First-principles data

Formula; Symmetry; Functional; Magnetic moment [μB per atom]
GeSiSe3; C2/m; rev-vdW-DF2; 0.00
CsCeCdTe3; Cmcm; r2SCAN+rVV10; 0.00
monoclinic ZnAs2; -; r2SCAN meta-GGA; 0.00
Hf3AlC; Cmcm; r2SCAN meta-GGA; 0.00